- Ru2Al3 in I4/mmm: RPBE on rescaled r2SCAN geometries (remark: not checked against measurements) bulk ballistic conductance per area at 300 K (along [100]) 0.478 ×10¹⁵ S/m²